Calculated properties

Task: estimate the HISS result for YCu₄P₂(001) [P4₂/mnm, no. 136] (9.4 Å film).
Answer: calculated band gap 0.00 eV

Task: estimate the rVV10 result for ScAsS3 [P21/m].
Answer: hole mass (harmonic mean over directions) 0.660 m_e, shear modulus (Hill average) 19.14 GPa, Young's modulus (Hill average) 49.21 GPa, highest zone-centre vibration of the computed cell 340.2 cm⁻¹ and Poisson's ratio (Hill average) 0.285

Q: What does HSEsol give for YAlSi(110) [I4₁md, no. 109] (5.7 Å film)?
A: The work function is 3.88 eV.

Q: What does HSE06 give for niobium(II) oxide [Pm3̄m, no. 221]?
A: The density of states within about 0.4 eV of the Fermi level is 0.257 states/eV per atom.